Computed values

bare Al(100) surface, recoil ejection of Al from the surface, kick 25° from the outward normal at a random open azimuth to the Al atom, which has 8 Al-Al bonds to the surface and is outermost, 1.27 nm² cell at 0 K, one trajectory after a recoil of 5.666 eV; r2SCAN molecular dynamics; perpendicular kinetic energy E⊥ of Al at 77.48 fs: 1.33 eV; perpendicular kinetic energy E⊥ of Al at 95.29 fs: 0.84 eV; perpendicular kinetic energy E⊥ of Al at 117.26 fs: 0.53 eV; perpendicular kinetic energy E⊥ of Al at 145.65 fs: 0.37 eV
amorphous In-Ga-Zn-O (In:Ga:Zn = 1:1:2), O atom (neighbours Ga at 1.92 Å (which has 5 O), Zn at 2.04 Å (4 O), Zn at 2.14 Å (4 O), In at 2.19 Å (6 O); 2.29 Å from the defect) at an O vacancy holding one H (charge +1; as H on metal; the missing O was bonded to 1 In, 1 Ga and 2 Zn; nearest metals Zn at 1.6 Å, In at 2.0 Å, Ga at 2.5 Å, Zn at 3.1 Å and Zn at 3.3 Å); r²SCAN (remark: not checked against measurements; a learned potential made the glass; includes a lasting rearrangement of the glass; without the cell's charged background, about 0.2 eV higher per unit of positive charge; with the core hole its sign may differ); O 1s XPS binding energy shift (initial-state approximation) referenced to the mean of all O sites in the defect-free film: 0.12 eV; initial-state O 1s core-level binding energy shift relative to the same atom in the defect-free structure: 0.69 eV
glassy TiO2, reaction Ti-O + HF → Ti-F + H-O of one molecule with one Ti-O bond, single site chosen for a low-energy product: bond length 1.79 Å, Ti under attack with 5 O neighbors, departing O with 2 Ti neighbors and a bond angle of 138°; transition-state theory on r2SCAN+rVV10 (remark: not checked against measurements; a learned potential made the glass; other bonds change too; the attacked bond doesn't fully break; no tunnelling or back reaction); log₁₀ A (pre-exponential factor A in s⁻¹, with zero-point correction, 25 °C): 13.8; log₁₀ A (pre-exponential factor A in s⁻¹, with zero-point correction, 400 °C): 13.2; log₁₀ A (pre-exponential factor A in s⁻¹, with zero-point correction, 900 °C): 13.0
(0001)-oriented β-Si3N4 with a mixed surface termination of F (6.0 per nm²) and NH (6.0 per nm²), ligand transfer F* + Sn(acac)2 → acac* + SnF(acac), which hands acac to a top Si atom (originally bonded to 3 N and 1 F), lateral cell area of 1.50 nm²; ωB97M-V//r2SCAN+rVV10 (remark: not checked against measurements; the product has a lower form); energy of the separated products relative to the separated reactants: 0.68 eV; product desorption energy: 1.16 eV
amorphous SiO2 with 4.1 OH/nm², reaction O-H* + AlMe3 → O-AlMe2* + CH4 (AlMe3 = trimethylaluminium), in-plane cell area 1.45 nm², pressure of the gas 10 Pa; transition-state theory on ωB97M-V//r2SCAN+rVV10 (remark: r2SCAN+rVV10 missed its lab check on sticking probabilities; one patch of a glass that a learned potential made; the slab has a lower form); Ea(from adsorbed state, 250 °C) in the Arrhenius rate law: 0.28 eV; log10 of the rate constant from the adsorbed state in s⁻¹ at 250 °C: 10.2; log10 of the back-reaction rate constant in s⁻¹ at 250 °C: -6.6; log10 of the reactive sticking coefficient at 250 °C: 0.0
amorphous In-Ga-Zn-O (In:Ga:Zn = 1:3:2), O atom (of a hydroxyl; neighbours Ga at 1.95 Å (which has 3 O), In at 2.15 Å (6 O); H at 0.988 Å; 0.99 Å from the defect) at interstitial H (charge -1; as a hydroxyl; nearest metals Ga at 2.4 Å, In at 2.7 Å, In at 2.8 Å, Ga at 3.1 Å and Zn at 3.4 Å); r2SCAN ΔSCF (remark: a learned potential made the glass; metals trap two of the electrons, and in HSE06 such forms are almost never as stable as charge +1; without the cell's charged background, about 0.2 eV higher per unit of positive charge); O 1s core-level shift (CLS) from the mean O binding energy in the pristine film: 0.70 eV
tetragonal (P42/nmc) phase of Hf0.5Zr0.5O2 doped with Ga on 6.25% of cation sites, with 1.56% of the O sites vacant for charge compensation, coherent with the (001) plane of the polar phase at -3% biaxial strain, in its own most stable orientation, one SQS supercell (Hf15Zr15Ga2O63); PBEsol (remark: the same calculation in r2SCAN+rVV10 missed its lab check); ΔE relative to the polar Pca2_1 film: -19.9 meV per formula unit
gas-phase SiF2⁺ production via e⁻ + SiF2(OSiH3) → SiF2⁺ + SiH3O + 2e⁻; B2GP-PLYP-D3(BJ)//ωB97X-D3(BJ) (remark: not checked against measurements); thermochemical reaction threshold ΔE(0 K): 14.39 eV
interstitial O at the coincidence interface of C54 TiSi2(001) with two sheets of graphene, one solute atom per 0.59 nm², matched at 1:4 surface cells, rotated by 0.1°, graphene strained by -2.8% and -3.4%, with a the shortest axis and c the longest; r2SCAN+rVV10 (remark: the same calculation in r2SCAN missed its lab check; an idealized interface, with no sites tried inside the graphene); Rice-Wang strengthening potency per solute atom for solute remaining on graphene after fracture (negative for an embrittler): 5.00 eV; change in the work of separation per area (solute on the graphene fracture surface): 1.36 J/m²
substitutional S on one Al site 5.8 Å below the Al-terminated RuAl(100) surface; rev-vdW-DF2; height of the sulfur atom over the uppermost atoms of the pristine surface: -5.79 Å; Δr(S) relative to the lattice site: 0.00 Å; minimum S–Ru interatomic distance: 2.48 Å; minimum S–Al interatomic distance: 2.99 Å; net Bader charge of S: -0.49 e; largest atomic displacement in the host lattice: 0.11 Å
reaction MoF6(gas) + 7/4 Si2H6(gas) ⟶ MoSi2(solid) + 3/2 SiF4(gas) + 21/4 H2(gas); RPBE//rev-vdW-DF2 (remark: this method missed its lab check, putting depositions too far uphill); reaction energy without zero-point or thermal corrections: -7.42 eV; reaction free energy at 200 °C with each gas at 1 bar: -9.40 eV; reaction free energy at 300 °C with each gas at 1 bar: -9.77 eV; reaction free energy at 400 °C with each gas at 1 bar: -10.15 eV
gaseous Co(C5Me5)2; PBE0-D3(BJ); closest Co-C separation between the central atom and its ligands: 2.060 Å; longest Co-C bond length, centre to ligand: 2.127 Å; central Co atomic charge from intrinsic atomic orbitals: 0.89 e; q(Co) of the central atom from Bader analysis: 0.72 e